We ran r2SCAN on an O atom (bonded to 1 In and 2 Zn; 1.56 Å from the defect) at interstitial H (charge -1; as a hydroxyl; nearest metals Ga at 2.4 Å, Ga at 2.5 Å, Zn at 2.5 Å, Zn at 2.7 Å and In at 2.9 Å) in InGaZnO4 (amorphous, low density, 5.53 g/cm³) (remark: not checked against measurements; a learned potential made the glass; metals trap two of the electrons, and in HSE06 such forms are almost never as stable as charge +1; includes a lasting rearrangement of the glass; without the cell's charged background, about 0.2 eV higher per unit of positive charge; with the core hole its sign may differ) and found that its initial-state O 1s core-level binding energy shift relative to the O average in the defect-free film is -0.15 eV and its O 1s BE shift (initial state only, same atom, defective minus pristine) is 0.97 eV.